Calculated properties

Mn2Fe5Pd [Imm2]; GGA-PBEsol (remark: not the ground state); electronic DOS in a window of about ±0.2 eV centered on the Fermi energy 1.140 states/eV per atom; spin polarization P close to the Fermi level -5.04 %; maximum spin magnetic moment on a single atom 2.223 Bohr magnetons
Al3 Cu4 [Immm]; r²SCAN; electronic DOS in a window of about ±0.2 eV centered on the Fermi energy 0.166 states/eV per atom
Br3 Ni1 [R3̄c]; r²SCAN; electronic DOS in a window of about ±0.2 eV centered on the Fermi energy 0.819 states/eV per atom
FeRh2Ga3 [P4/mmm]; vdW-DF-cx; electronic DOS in a window of about ±0.2 eV centered on the Fermi energy 0.434 states/eV per atom
Cl6 Co1 Ni1 [P3̄1m], +1% uniaxial strain along [0001]; LDA (remark: doubtful: the average over energy may be far from the value at the Fermi level itself, and can even change the other way); electronic DOS in a window of about ±0.2 eV centered on the Fermi energy 0.516 states/eV per atom
Nb1 S6 Sn2 [C2/m], -3% uniaxial strain along [001]; r²SCAN+rVV10; electronic DOS in a window of about ±0.2 eV centered on the Fermi energy 0.210 states/eV per atom
fcc Ta; optB88-vdW; electronic DOS in a window of about ±0.2 eV centered on the Fermi energy 1.220 states/eV per atom; mean magnitude of the group velocity on the Fermi surface 5.658 10⁵ m/s
O6 Pb2 Ru1 Ta1 [P4/mmm], +2% biaxial strain in the (110) plane; r²SCAN; electronic DOS in a window of about ±0.2 eV centered on the Fermi energy 0.210 states/eV per atom; spin polarization P close to the Fermi level -94.74 %; maximum spin magnetic moment on a single atom 0.764 Bohr magnetons; strain-induced change in total energy 8.737 meV per atom; average in-plane stress (tensile positive) 5.449 GPa
Ca2 N1 P1 Pb1 [P4/mmm]; LDA (VWN); electronic DOS in a window of about ±0.2 eV centered on the Fermi energy 0.232 states/eV per atom
Fe1 Hf2 N1 [R3m]; r²SCAN; electronic DOS in a window of about ±0.2 eV centered on the Fermi energy 0.408 states/eV per atom; mean magnitude of the group velocity on the Fermi surface 2.832 10⁵ m/s; spin polarization P close to the Fermi level 22.48 %; maximum spin magnetic moment on a single atom 2.184 Bohr magnetons
Al1 B4 Cr3 [Pmmm]; LDA; electronic DOS in a window of about ±0.2 eV centered on the Fermi energy 0.486 states/eV per atom
N2 Zn3 [R3̄c]; vdW-DF2; electronic DOS in a window of about ±0.2 eV centered on the Fermi energy 0.050 states/eV per atom
Au3 Nb4 [P6/mmm]; GGA-PBEsol; electronic DOS in a window of about ±0.2 eV centered on the Fermi energy 0.947 states/eV per atom; Voigt–Reuss–Hill shear modulus 74.35 GPa; Hill-averaged Young's modulus 198.6 GPa; elastic constant C11 296.8 GPa; elastic constant C12 188.7 GPa; elastic constant C13 118.9 GPa
Ag1 Pt4 Zn3 [I4/mmm]; SCAN; electronic DOS in a window of about ±0.2 eV centered on the Fermi energy 0.258 states/eV per atom
GeNS3 [R-3], on the lattice of SnNS3; LDA (remark: doubtful); electronic DOS in a window of about ±0.2 eV centered on the Fermi energy 0.241 states/eV per atom
Ga1 Ni1 W1 [Cmmm], on the lattice of WNiAl; SG4; electronic DOS in a window of about ±0.2 eV centered on the Fermi energy 0.587 states/eV per atom
S2 Se4 Sn2 W1 [P3m1], at 3 GPa; r²SCAN; electronic DOS in a window of about ±0.2 eV centered on the Fermi energy 0.169 states/eV per atom
RhNiAgAl3 [Amm2]; GGA-PBEsol; electronic DOS in a window of about ±0.2 eV centered on the Fermi energy 0.359 states/eV per atom
hcp Pd [P6₃/mmc]; BLYP; electronic DOS in a window of about ±0.2 eV centered on the Fermi energy 2.649 states/eV per atom; mean magnitude of the group velocity on the Fermi surface 2.201 10⁵ m/s
Fe2 Mn1 Pd1 Pt2 [P4/mmm]; AM05; electronic DOS in a window of about ±0.2 eV centered on the Fermi energy 0.738 states/eV per atom; spin polarization P close to the Fermi level -34.47 %; maximum spin magnetic moment on a single atom 3.529 Bohr magnetons
Co1 Si1 Ti1 [P6̄2m], +1.5% shear strain between [11-20] and [0001]; GGA-PBEsol; electronic DOS in a window of about ±0.2 eV centered on the Fermi energy 0.723 states/eV per atom; strain-induced change in total energy 1.182 meV per atom; shear stress 2.014 GPa
W3Pt [Pm-3n], +2% biaxial strain in the (001) plane, other dimensions held; TM; electronic DOS in a window of about ±0.2 eV centered on the Fermi energy 0.938 states/eV per atom; strain-induced change in total energy 28.94 meV per atom; average in-plane stress (tensile positive) 14.17 GPa
Mo1 Ti2 Zn2 Zr1 [Cmmm], +3% uniaxial strain along [001], other dimensions held; HSE12s; electronic DOS in a window of about ±0.2 eV centered on the Fermi energy 0.779 states/eV per atom; strain-induced change in total energy 8.620 meV per atom; tension-positive uniaxial stress 4.964 GPa
B2 Ir3 Pu1 [P6/mmm]; MGGAC; electronic DOS in a window of about ±0.2 eV centered on the Fermi energy 0.297 states/eV per atom; spin polarization P close to the Fermi level 65.91 %; maximum spin magnetic moment on a single atom 5.248 Bohr magnetons
O1 Pb1 Ti3 [Pm3̄m], on the lattice of Ti3SnO; r²SCAN; electronic DOS in a window of about ±0.2 eV centered on the Fermi energy 0.695 states/eV per atom; spin polarization P close to the Fermi level -3.39 %; maximum spin magnetic moment on a single atom 0.973 Bohr magnetons
Ca1 Ni2 Sb2 [I4/mmm], on the lattice of SrNi2Sb2; HSE; electronic DOS in a window of about ±0.2 eV centered on the Fermi energy 0.327 states/eV per atom
La1 Sb1 [P4/mmm]; GGA-PBEsol (remark: doubtful); electronic DOS in a window of about ±0.2 eV centered on the Fermi energy 0.488 states/eV per atom; mean magnitude of the group velocity on the Fermi surface 3.802 10⁵ m/s
Cd1 Se1 [Fm3̄m], +3.6% shear strain between [110] and [001]; MS-B86bl (remark: doubtful: the average over energy may be far from the value at the Fermi level itself, and can even change the other way); electronic DOS in a window of about ±0.2 eV centered on the Fermi energy 0.244 states/eV per atom
VC [P-6m2]; TPSS; electronic DOS in a window of about ±0.2 eV centered on the Fermi energy 0.727 states/eV per atom; mean magnitude of the group velocity on the Fermi surface 2.734 10⁵ m/s; spin polarization P close to the Fermi level -17.92 %; maximum spin magnetic moment on a single atom 0.580 Bohr magnetons
Ge1 Pd1 Pt1 Si1 [Pm], +2% uniaxial strain along [001]; LDA; electronic DOS in a window of about ±0.2 eV centered on the Fermi energy 0.281 states/eV per atom
As2 Ga1 Ni7 [I4/mmm]; HSE; electronic DOS in a window of about ±0.2 eV centered on the Fermi energy 0.244 states/eV per atom
Ag1 Mn1 P1 Sr1 [P4/nmm]; HSE; electronic DOS in a window of about ±0.2 eV centered on the Fermi energy 0.274 states/eV per atom; spin polarization P close to the Fermi level -56.58 %; maximum spin magnetic moment on a single atom 4.306 Bohr magnetons